Calculations on monolayer MoS2 on a polar monolayer of CuBiP2S6 (2×2 on 1×1 cells, the polar layer strained to fit, the polar layer's dipole away from MoS2, which lies on its side without the Cu) with HSE06-D3(BJ) on r2SCAN+rVV10 geometries (remark: not checked against measurements) yield an electrostatic potential step (vacuum above minus below) of -0.310 V.
Calculations on polar α-In₂Se₃-type monolayer Ga₂Se₃ covered with a monolayer of MoSe₂ (2×2 on √3×√3 cells, rotated by 30°, the polar layer strained to fit, the polar layer's dipole towards MoSe2, which lies on its fourfold side) with HSE06-D3(BJ) on r2SCAN+rVV10 geometries (remark: not checked against measurements) yield an electrostatic potential step (vacuum above minus below) of 1.259 V.
With HSE06-D3(BJ) on r2SCAN+rVV10 geometries, we obtain for a heterostructure of monolayer HfSe₂ on polar monolayer CuInP₂Se₆ (√3×√3 on 1×1 cells, rotated by 30°, the polar layer strained to fit, the polar layer's dipole away from HfSe2, which lies on its side without the Cu) (remark: not checked against measurements) an electrostatic potential step (vacuum above minus below) of -0.390 V.
With HSE06-D3(BJ) on r2SCAN+rVV10 geometries, we obtain for monolayer PtSe2 on a polar monolayer of α-In2Se3-type Ga2S3 (1×1 on 1×1 cells, the polar layer strained to fit, the polar layer's dipole towards PtSe2, which lies on its fourfold side) (remark: not checked against measurements) an electrostatic potential step (vacuum above minus below) of 1.437 V.
Calculations on monolayer InSe on a polar monolayer of α-In2Se3 (1×1 on 1×1 cells, the polar layer strained to fit, the polar layer's dipole away from InSe, which lies on its sixfold side) with HSE06-D3(BJ) on r2SCAN+rVV10 geometries (remark: not checked against measurements) yield an electrostatic potential step (vacuum above minus below) of -1.342 V.
With HSE06-D3(BJ) on r2SCAN+rVV10 geometries, we obtain for polar α-In₂Se₃-type monolayer Ga₂Se₃ covered with a monolayer of GaSe (1×1 on 1×1 cells, the polar layer strained to fit, the polar layer's dipole away from GaSe, which lies on its sixfold side) (remark: not checked against measurements) an electrostatic potential step (vacuum above minus below) of -1.311 V.
With HSE06-D3(BJ) on r2SCAN+rVV10 geometries, we obtain for monolayer PtS2 on a polar monolayer of α-In2Se3-type Ga2S3 (1×1 on 1×1 cells, the polar layer strained to fit, the polar layer's dipole towards PtS2, which lies on its fourfold side) (remark: not checked against measurements) an electrostatic potential step (vacuum above minus below) of 1.564 V.
With HSE06-D3(BJ) on r2SCAN+rVV10 geometries, we obtain for polar α-In₂Se₃-type monolayer Ga₂S₃ covered with a monolayer of GaS (1×1 on 1×1 cells, the polar layer strained to fit, the polar layer's dipole towards GaS, which lies on its fourfold side) (remark: not checked against measurements) an electrostatic potential step (vacuum above minus below) of 1.667 V.
With HSE06-D3(BJ) on r2SCAN+rVV10 geometries, we obtain for polar α-In₂Se₃-type monolayer Al₂Se₃ covered with a monolayer of MoS₂ (2×2 on √3×√3 cells, rotated by 30°, the polar layer strained to fit, the polar layer's dipole away from MoS2, which lies on its sixfold side) (remark: not checked against measurements) an electrostatic potential step (vacuum above minus below) of -2.063 V.
Calculations on a heterostructure of monolayer WS₂ on polar monolayer CuGaP₂Se₆ (2×2 on 1×1 cells, the polar layer strained to fit, the polar layer's dipole towards WS2, which lies on its side with the Cu) with HSE06-D3(BJ) on r2SCAN+rVV10 geometries (remark: not checked against measurements) yield an electrostatic potential step (vacuum above minus below) of 0.330 V.
Calculations on a heterostructure of monolayer HfS₂ on polar monolayer CuInP₂S₆ (√3×√3 on 1×1 cells, rotated by 30°, the polar layer strained to fit, the polar layer's dipole away from HfS2, which lies on its side without the Cu) with HSE06-D3(BJ) on r2SCAN+rVV10 geometries (remark: not checked against measurements) yield an electrostatic potential step (vacuum above minus below) of -0.514 V.
Calculations on a heterobilayer with GaSe-structured AlS on top of polar α-In₂Se₃ (2×2 on √3×√3 cells, rotated by 30°, the polar layer strained to fit, the polar layer's dipole away from GaSe-type AlS, which lies on its sixfold side) with HSE06-D3(BJ) on r2SCAN+rVV10 geometries (remark: not checked against measurements) yield an electrostatic potential step (vacuum above minus below) of -1.269 V.